Calculated properties

With DFT-r2SCAN, we obtain for Pd$_3$InSn$_2$ [P-6m2, No. 187] (at 1 GPa) a volume of 20.3 Å³ per atom.
Calculations on Sc3CrN4 [P2/c] with PET-OMat-S (machine-learned potential) (remark: not the ground state) yield a volume of 10.8 Å³ per atom.
With DFT (LDA), we obtain for Ba₂LuGaAu₂Te₆ [C2/m] (remark: doubtful: it includes the strain energy of another functional's geometry) a heat of formation of -0.90 eV atom⁻¹.
In experiments on SiO2 (amorphous, fused silica), the band gap is 9.0 eV (298 K). With GW (G0W0@HSE06), we obtain for high quartz (SiO$_2$) a calculated band gap of 9.33 eV.
Calculations on ScTa6Nb2 [P-3m1] (+2% uniaxial strain along [11-20]) with DFT-PBEsol yield a D(E) averaged from about 0.2 eV below to about 0.2 eV above E$_F$ of 1.249 states/eV per atom, a ΔE vs. the undeformed cell of 2.693 meV atom⁻¹ and a uniaxial stress σ (positive in tension) of 2.526 GPa.
With SOGGA, we obtain for MnPb$_4$ [Fmmm, No. 69] ((001) biaxial strain, ε = +2%) (remark: not the ground state) a net magnetic moment μ of 0.00 μB/atom.
Calculations on a sheet of C3NH5Cl with mBEEF yield an effective mass of electrons of 6.20 m_e.
With DFT-HSE06, we obtain for ordered Na$_{0.5}$Li$_{0.5}$CaI$_3$ [R3, No. 146] a calculated E$_g$^dir of 5.039 eV.
Calculations on NS [P2$_1$/c, No. 14] with rev-vdW-DF2 yield a volume of 16.0 Å³ per atom.
Experiment gives BiOF (zavaritskite, P4/nmm) a density of 9 g/cm³ (measured specific gravity). Calculations on BiOF [R-3m, No. 166] with HSE06+D3 yield a cell length a of 3.968 Å, a cell length c of 20.24 Å, a D$_{calc}$ of 8.805 g/cm³, a mean nearest-neighbour (NN) spacing of 2.304 Å, a minimum first-shell distance around F of 2.490 Å and a distance from fluorine to the furthest atom in its first coordination sphere of 2.976 Å.
Calculations on Mg$_3$Nb$_2$O$_8$ [C2/m, No. 12] with DFT-r2SCAN yield a minimum first-shell distance around Mg of 2.069 Å and a distance from magnesium to the furthest atom in its first coordination sphere of 2.095 Å.
Calculations on NiRu$_7$ [P-6m2, No. 187] with DFT-r2SCAN yield a calculated band gap of 0.00 eV.
Calculations on AgMnAuAsTe$_4$ [I-4, No. 82] with DFT (LDA) yield a D(E) averaged from about 0.2 eV below to about 0.2 eV above E$_F$ of 0.295 states/eV per atom, an electron spin polarization in an energy window around E$_F$ of 72.60 % and a largest local magnetic moment (spin contribution) of 3.837 μB.
With DFT-r2SCAN, we obtain for Cu$_3$TeS$_3$F [R3m, No. 160] a reciprocal of the direction-averaged inverse hole effective mass of 0.707 m_e, a VRH shear modulus G of 20.19 GPa, an isotropic Young's modulus in the Voigt–Reuss–Hill (VRH) scheme of 55.10 GPa, a c$_{11}$ of 109.5 GPa and a c$_{12}$ of 49.54 GPa.
Calculations on delafossite GaCuO$_2$ with RPA@r2SCAN yield a heat of formation of -1.58 eV atom⁻¹.
With rVV10, we obtain for Ca$_2$LaInSi [I4mm, No. 107] ((001) biaxial strain, ε = -1.5%) a D(E) averaged from about 0.2 eV below to about 0.2 eV above E$_F$ of 1.008 states/eV per atom, a ΔE vs. the undeformed cell of 3.080 meV atom⁻¹ and an avg. in-plane stress (+ = tension) of -1.142 GPa.
With PBEsol+DMFT, we obtain for V$_3$B$_4$ [Immm, No. 71] ([001] axis strained uniaxially by -1.5%) a largest persistent d-electron local moment in the paramagnet of 0.129 μB, an instantaneous d-shell moment (maximum over sites) of 1.760 μB and a QP mass enhancement of 1.178.
With PET-OMat-S (machine-learned potential), we obtain for MoIr$_2$Co [Ama2, No. 40] a heat of formation of -0.25 eV atom⁻¹.
With MGGAC, we obtain for YSeCl [Pmmn, No. 59] (remark: doubtful) a reciprocal of the direction-averaged inverse hole effective mass of 0.781 m_e.
With PET-OMat-S (machine-learned potential), we obtain for Ti$_4$Ni$_5$Ga [P4/mmm, No. 123] a volume of 13.4 Å³ per atom.
With DFT-r2SCAN, we obtain for Au$_2$SnBi [P-6m2, No. 187] (ordering with P-6m2 symmetry, 50% of pairs unlike) a D$_{calc}$ of 12.25 g/cm³, a mean nearest-neighbour (NN) spacing of 2.863 Å, a cell length a of 4.478 Å and a cell length c of 22.54 Å.
Calculations on Na$_2$TlInBr$_4$ [P-1, No. 2] with PET-MAD-S 1.6 (machine-learned potential) yield a v$_t$ (polycrystal) of 1.355 km/s and a θ$_D$ from elastic constants of 142.4 K.
Calculations on Sr2CdH6 [P-3m1] with DFT-r2SCAN yield a heat of formation of -0.37 eV atom⁻¹.
Calculations on HfRh$_4$In$_2$Si [P4/mmm, No. 123] with DFT-r2SCAN yield a D(E) averaged from about 0.2 eV below to about 0.2 eV above E$_F$ of 0.451 states/eV per atom.